Q: What does r2SCAN+rVV10 give for CsHg3Br7 [C2/m]?
A: The shortest Hg–Br bond length is 2.47 Å and the shortest Cs–Br bond length is 3.43 Å.

Task: estimate the r2SCAN+U result for MoSrO3 [P4/mmm, #123].
Answer: shortest Mo–O bond length 1.95 Å and shortest Sr–O bond length 2.82 Å